[AM05] CoCu3 (P-6m2) (remark: doubtful: it includes the strain energy of another functional's geometry): formation enthalpy = 0.09 eV/atom
[PBEsol] Ir2Sb2SeS (P21): formation enthalpy = -0.49 eV/atom
[r2SCAN+SOC] TiWP2 (11-20) (P-3m1), thickness t = 11.2 Å (remark: doubtful: it includes the strain energy of another functional's geometry): surface energy γ = 1.88 J m⁻²
[r2SCAN] Ru5Pt7 (Cm), neutral Pt vacancy (site 4 of 7), 36-atom cell, Pt-rich: defect formation enthalpy ΔH_f = 1.59 eV
[PBEsol] Ti3NbN4 (Pm-3m): DOS near E_F (about ±0.4 eV) = 0.433 states/eV per atom
[r2SCAN] Cs2ThCl6 (Fm-3m), Rb_Cs, on 1 of 8 sublattice sites: unit cell dimension a = 10.80 Å, average distance from the dopant site to its 12 nearest neighbors = 3.788 Å, relative change in volume per atom = -0.690 %
[TM] Au (10-11), thickness t = 12.1 Å: DOS near E_F (about ±0.2 eV) = 0.296 states/eV per atom
[r2SCAN] NaCl-type USb (0 0 1), thickness t = 12.2 Å (remark: doubtful: the run may have ended in a false, metastable or unconverged electronic or spin state): DOS near E_F (about ±0.2 eV) = 1.769 states/eV per atom, spin polarisation in the vicinity of the Fermi level = 89.62 %, highest spin moment of any atom = 2.640 Bohr magnetons
[HSE12s] CaCoNi2Ga4 (11-20) (R-3m), thickness t = 10.0 Å: computed band gap = 0.00 eV
[HSE06] ScTaCo2Bi2 (Pmn21), (100) surface, 4.3 Å film: electron affinity (EA) = 3.59 eV
[PBEsol] MgCoF4 (Cmmm), O_F (next to 1 Co and 2 Mg), biaxial ε_∥ = +1% on (001) ≡ {001}_tet, 12.5% O: unit cell dimension a = 6.627 Å, b-axis lattice constant = 6.656 Å, lattice constant c = 3.075 Å, average distance from the dopant site to its 3 nearest neighbors = 1.934 Å, relative change in volume per atom = -0.676 %
[PBEsol] galena (PbS) (Fm-3m), Ru_Pb, on 1 of 16 sublattice sites: substitution energy = 2.78 eV